Formula, Case, Method, Remark, Average length of the stretching bonds [Å]
OH-terminated α-cristobalite SiO2(101) with 4.9 single Si-OH groups per nm², "band of the Si-O stretch of OH bonded to Si (the lower in wavenumber of 2 such; one mode per cell) at the reacting site after the step O-SiH3* + H2O → O-SiH2(OH)* + H2 (earlier: SiH3(NiPr2) binds at O-H and loses NiPr2 as HNiPr2), computational cell 1.6 nm² in area", DFT (PBEsol), the product may have lower forms, 1.658
"(001) face of silicon (2×1 structure, rest of the surface covered with H)", "band of the Si-Cl stretch of Cl bonded to Si (the lower in wavenumber of 2 such; 2 modes per cell) at the reacting site after the step SiH2Cl2(g) → SiH2Cl* + Cl* (at the two atoms of one dimer (bare Si and bare C)), computational cell 2.4 nm² in area", DFT (PBEsol), the product may have lower forms, 2.067